{"compound": "Ru(10-10) with 1.1 F/nm² on the terrace", "system": "etch step *RuO + *F → RuOF(g) (the Ru is an adatom, and takes F from the terrace), surface area of 0.92 nm² per cell", "method": "r2SCAN+rVV10", "remark": "r2SCAN+rVV10's magnetism here may be an artefact", "interatomic Ru-F distance in the activated complex (bond made by the reaction) [Å]": 2.52, "ruthenium-fluorine distance in the transition-state geometry, for the bond that breaks [Å]": 3.93, "lower bound on the magnitude of the transition-state imaginary frequency [cm-1]": 55}